amorphous SiO2-K2O (molar ratio 82.4:17.6) / r2SCAN with HSE06's shift (remark: a learned potential made the glass) / computed Tauc gap 6.16 eV / refractive index at 633 nm 1.468
amorphous Al2O3-SiO2 (molar ratio 51.5:48.5) / r2SCAN with HSE06's shift (remark: a learned potential made the glass) / computed Tauc gap 5.93 eV / refractive index at 633 nm 1.617